At the DD-RSH-CAM level, a Se-on-F substitution in fluorite CaF2 shows a nearest-neighbor Se-Ca distance (charge state 0) of 2.67 Å, a Se dopant offset from the lattice site at q = 0 of 0.01 Å, a nearest-neighbor Se-Ca distance (charge state -1) of 2.59 Å and a Se dopant offset from the lattice site at q = -1 of 0.00 Å.